Calculated properties

H–Si(100)(2×1) with one Si–H bond per dimer atom, band of the rock of CH3 bonded to Al (the lower in wavenumber of 2 such; 2 modes per cell) at the reacting site after the step Si-H* + AlMe3 → Si-AlMe2* + CH4, 1.2 nm² cell
functional: DFT-PBEsol
remark: the product may have lower forms
harmonic wavenumber (intensity-weighted mean): 627 cm-1

α-cristobalite SiO2(101) with a single-silanol density of 4.9 nm⁻², band of the antisymmetric N-C stretch of CH3 bonded to N (mixed with the rock of CH3 bonded to N; 3 modes per cell) at the reacting site after the step Hf-O-H* + Zr(NMe2)4 → Hf-O-Zr(NMe2)3* + HNMe2 (earlier: HfCl4 binds at O-H and loses Cl as HCl, then H2O replaces the grafted group's Cl with OH, releasing HCl (three times)), 1.6 nm² cell
functional: r2SCAN+rVV10
remark: such values missed their lab check in r2SCAN+rVV10; the product may have lower forms
harmonic wavenumber (intensity-weighted mean): 1163 cm-1

aluminum nitride, substitutional C impurity at the Al site (C_Al), charge +2, Cs symmetry, local vibrational mode: the highest of 3
functional: PBEsol at r2SCAN's lattice
harmonic wavenumber: 1105 cm-1

wurtzite GaN (P63mc), Be on Ga's site next to Si on Ga's site, charge 0, Cs symmetry, local vibrational mode: the 9th highest of 9, shared by the defect's Si and Be, in a phonon gap
functional: DFT-r2SCAN
remark: its lab check passed, but had no case like this
harmonic wavenumber: 383 cm-1
harmonic wavenumber (³⁰Si in place of ²⁸Si at the defect's Si): 379 cm-1
harmonic wavenumber (¹⁵N in place of ¹⁴N at an N 1.76 Å from the defect's Si): 382 cm-1

ferroelectric orthorhombic hafnium dioxide, complex of a substitutional Y impurity at the Hf site and a H interstitial (Y_Hf–H_i), charge +1, C1 symmetry, local vibrational mode: the highest of 2, mainly a stretch of O-H
functional: DFT-r2SCAN
harmonic wavenumber: 3605 cm-1
harmonic wavenumber (D in place of the defect's H): 2621 cm-1
harmonic wavenumber (¹⁸O in place of ¹⁶O at an O 0.97 Å from the defect's H): 3594 cm-1

β-Si3N4(0001) with 6.0 NH2/nm² and 6.0 NH/nm², band of the scissor of NH2 bonded to Si (3 modes per cell) at the reacting site before the step N-H* + Mo(NtBu)2(NMe2)2 → N-Mo(NtBu)2(NMe2)* + HNMe2, 1.5 nm² cell
functional: rev-vdW-DF2
remark: such values missed their lab check in r2SCAN+rVV10
harmonic wavenumber (intensity-weighted mean): 1480 cm-1

bare Ru(0001) surface, band of the Si-H stretch of SiH bonded to three Ru (one mode per cell) at the reacting site before the step Cl* + SiH3* → SiH3Cl (earlier: SiH3Cl dissociates at its bond to Cl), 1.0 nm² cell
functional: rev-vdW-DF2
remark: such values missed their lab check in r2SCAN+rVV10
harmonic wavenumber: 2134 cm-1

(2×1)-reconstructed Si0.25Ge0.75(001) surface terminated with hydrogen except at the reaction site, band of the scissor of BH2 bonded to two Si (one mode per cell) at the reacting site after the step B2H6(g) → BH3* + BH3(g) (at the two atoms of one dimer (bare Si and bare Si)), 2.5 nm² cell
functional: rev-vdW-DF2
remark: the product may have lower forms
harmonic wavenumber: 1025 cm-1

hexagonal germanium oxide, complex of the O vacancy and a H interstitial (V_O–H_i), charge -1, C2 symmetry, local vibrational mode: the 2nd highest of 4, a bend or wag of H across its bond to O
functional: DFT-r2SCAN
remark: the structure may be metastable in r2SCAN
harmonic wavenumber: 1090 cm-1
harmonic wavenumber (D in place of the defect's H): 780 cm-1
harmonic wavenumber (¹⁸O in place of ¹⁶O at an O 0.97 Å from the defect's H): 1089 cm-1

germanium, complex of substitutional C and substitutional N (C_Ge–N_Ge), at the measured lattice, charge -1, C3v symmetry, local vibrational mode: the 2nd highest of 3, 2-fold degenerate
functional: RPBE
remark: the cell may be too small
harmonic wavenumber (64-site cell, one k-point): 565 cm-1

bare Mo(110) surface, band of the antisymmetric deformation of CH3 bonded to In and Mo (the higher in wavenumber of 2 such; one mode per cell) at the reacting site after the step InMe3 → InMe2* + Me*, 1.1 nm² cell
functional: rev-vdW-DF2
remark: such values missed their lab check in r2SCAN+rVV10; the product may have lower forms
harmonic wavenumber: 1373 cm-1

amorphous InGaZnO4 surface carrying 6.9 × 10¹⁴ OH/cm², band of the skeletal bend at N bonded to two C and Si (mixed with the skeletal bend at SiH2 bonded to N and O; N-Si stretch of SiH2 bonded to N and O; the 2nd highest in wavenumber of 3 such; one mode per cell) at the reacting site before the step O-SiH2(NEt2)* + H2O → O-SiH2(OH)* + HNEt2 (earlier: SiH2(NEt2)2 binds at O-H and loses NEt2 as HNEt2), 1.2 nm² cell
functional: DFT-PBEsol
remark: such values missed their lab check in r2SCAN+rVV10; one small patch, and a learned potential made the glass
harmonic wavenumber: 396 cm-1